First-principles data

According to r2SCAN molecular dynamics, the recoil ejection of HfF from the surface of rearranged form of bare monoclinic HfO2(001), then modified (O replaced by 2 F: 2.8 per nm²) (kick along the outward normal to the group HfF as a whole with ligands that it shared with its neighbours, which has 4 Hf-O, 1 Hf-F and 1 F-Hf bonds to the surface and whose Hf lies 1.21 Å below the highest atom, 1.06 nm² cell at 0 K) (remark: not checked against measurements; may be off, as the trajectory didn't conserve energy well; the threshold for a recoil of one of its atoms alone could be quite different) has a threshold recoil energy for ejection of Hf as HfF<sub>2</sub>O of 20.7 eV.